Crystal	Space group	Theory	Distance between the nearest aluminum and iodine atoms [Å]	Distance between the nearest aluminum and polonium atoms [Å]
AlPoI	P21/c, monoclinic	r2SCAN+rVV10	2.53	2.74